First-principles data

Calculations on the (10-11) surface plane of hexagonal iron monogermanide [No. 191] (10.6 Å film) with HSE06 (remark: doubtful) yield a WF of 4.71 eV. Calculations on v$_{\mathrm{W}}^{×}$ in ordered W$_{0.125}$Mo$_{0.875}$ [No. 166] (32-atom cell) with BEEF-vdW (remark: doubtful) yield a mean density of states in a window of roughly ±0.4 eV centred on E$_{F}$ of 0.633 states/eV per atom. Calculations on a (100)-oriented slab of FePt$_{2}$Ni (about 9 Å thick) with PBEsol yield a mean density of states in a window of roughly ±0.2 eV centred on E$_{F}$ of 1.114 states/eV per atom, a spin polarization around the Fermi energy of -44.37 % and a maximum local spin moment of 3.202 Bohr magnetons. Calculations on the (001) surface of Zr2Ni7 [C2/m] (17.9 Å film) with LDA (remark: doubtful: it includes the strain energy of another functional's geometry) yield a surface energy of 2.67 J/m^2. With LDA, we obtain for the (1 1 0) surface plane of YZn$_{4}$Ga$_{2}$ [No. 65] (7.7 Å film) (remark: doubtful: it includes the strain energy of another functional's geometry) a surface energy of 1.58 J/m^2. With PET-OMAD-S (machine-learned potential), we obtain for the (10-11) surface of SrO [P63/mmc] (14.9 Å film) a surface energy of 1.02 J/m^2. With HSE06, we obtain for the (0 0 1) surface plane of Au$_{6}$Ag$_{5}$In [No. 71] (6.1 Å film) (remark: doubtful) a WF of 4.60 eV. Calculations on v$_{\mathrm{Ni}}^{×}$ in PtNiGe [No. 129] (24-atom cell) with AM05+SOC yield a mean density of states in a window of roughly ±0.4 eV centred on E$_{F}$ of 0.244 states/eV per atom. Calculations on La$_{4}$CoCl$_{5}$ [No. 12] with r2SCAN yield a cell parameter a of 17.50 Å, a lattice parameter b of 4.462 Å and a c lattice constant of 8.562 Å. With BEEF-vdW, we obtain for the (1 0 1) surface plane of BaMg$_{3}$La$_{2}$ [No. 123] (11.4 Å film) a computed band gap of 0.00 eV. Calculations on Pd substituting for Ga in Ga2Se2Te [I41md] (1 in 12) with r2SCAN yield a cell parameter a of 7.300 Å, a c lattice constant of 10.79 Å, a mean dopant-site bond length (CN = 4) of 2.528 Å and an atomic volume change ΔΩ/Ω$_{0}$ of -1.452 %. With r2SCAN, we obtain for the (1 0 0) surface plane of Zr$_{2}$AuAg [No. 139] (10.6 Å film) a surface energy of 1.51 J/m^2. With PBEsol, we obtain for the (1 1 0) surface plane of PbSbO$_{2}$I [No. 11] (11.0 Å film) a CBM depth below vacuum of 3.56 eV. With rVV10, we obtain for Ta$_{\mathrm{V}}$ (6-fold site) in Mo$_{2}$V$_{2}$STe$_{7}$ [No. 156] (1 in 6) a mean density of states in a window of roughly ±0.4 eV centred on E$_{F}$ of 0.461 states/eV per atom, a spin polarization around the Fermi energy of 3.65 %, a cell spin magnetic moment of 5.837 Bohr magnetons and a maximum local spin moment of 1.185 Bohr magnetons. With r2SCAN, we obtain for As$_{\mathrm{Co}}$ in TaCo$_{2}$ [No. 227] (1 in 16) a mean density of states in a window of roughly ±0.4 eV centred on E$_{F}$ of 0.996 states/eV per atom, a spin polarization around the Fermi energy of 1.71 %, a cell spin magnetic moment of 24.29 Bohr magnetons and a maximum local spin moment of 1.554 Bohr magnetons. Calculations on W$_{\mathrm{i}}^{×}$ in ordered WS$_{0.5}$Se$_{1.5}$ [No. 156] (48-atom cell) with r2SCAN+rVV10 yield a maximum host-atom displacement Δr$_{max}$ of 1.062 Å. Calculations on a two-dimensional crystal of Re₂SSe₃ [P1̄, triclinic] (1-layer) with r2SCAN+D3(BJ) yield a CBM depth below vacuum of 4.12 eV. With HISS, we obtain for the (001) surface of Hf6Fe5Ni [Immm] (19.8 Å film) a mean density of states in a window of roughly ±0.2 eV centred on E$_{F}$ of 0.439 states/eV per atom. Calculations on PdAu$_{2}$Sn$_{2}$Sb$_{2}$ [No. 12] with PBEsol yield a formation energy per atom of -0.26 eV per atom. With PBEsol, we obtain for Cs$_{2}$Cu$_{2}$SSe [No. 38] (remark: without LO-TO splitting) a maximum zone-center phonon frequency (no LO-TO splitting) of 409 cm^-1. Calculations on a 2D sheet of ScIBr [No. 11] (2 layers) with rVV10 yield a WF of 3.51 eV. With r2SCAN, we obtain for the (0 1 0) surface plane of Y$_{2}$RhSn [No. 11] (3.9 Å film) a surface energy of 1.16 J/m^2. With WC, we obtain for the (0 0 1) surface plane of ordered GaAs$_{0.5}$Sb$_{0.5}$ [No. 4] (10.9 Å film) (remark: doubtful: it includes the strain energy of another functional's geometry) a surface energy of 0.52 J/m^2. With SG4, we obtain for La substituting for Sr in Sr2Ca6RhAg [Fm-3m] (1 in 8) a mean density of states in a window of roughly ±0.4 eV centred on E$_{F}$ of 0.851 states/eV per atom. Calculations on B$_{4}$CO$_{4}$ [No. 82] with LDA yield a conduction-band effective mass of 0.55 m0. With mBEEF, we obtain for the (1 1 0) surface plane of In$_{4}$SnTe$_{5}$ [No. 139] (12.4 Å film) (remark: doubtful: it includes the strain energy of another functional's geometry) a surface energy of 0.13 J/m^2. Calculations on the (110) surface of LiTaRuSi [F-43m] (10.6 Å film) with vdW-DF-cx yield a WF of 3.41 eV. With r2SCAN, we obtain for the (11-20) surface plane of CaLaPd$_{4}$Ge$_{2}$ [No. 187] (6.5 Å film) a WF of 3.53 eV. Calculations on the (1 1 0) surface plane of Rh$_{4}$Al [No. 87] (12.6 Å film) with EV93 yield a mean density of states in a window of roughly ±0.2 eV centred on E$_{F}$ of 1.225 states/eV per atom. Calculations on K$_{\mathrm{La}}$ (9-fold site) in ordered La$_{4}$As$_{2.5}$P$_{0.5}$ [No. 82] (1 in 16) with r2SCAN yield a mean density of states in a window of roughly ±0.4 eV centred on E$_{F}$ of 0.775 states/eV per atom. With TM, we obtain for a (110)-oriented slab of FePd$_{2}$Zn (about 8 Å thick, with In for the outermost Zn) a maximum local spin moment of 3.130 Bohr magnetons. With r2SCAN, we obtain for La3CuSiS7 [P63] a formation energy per atom of -1.93 eV per atom.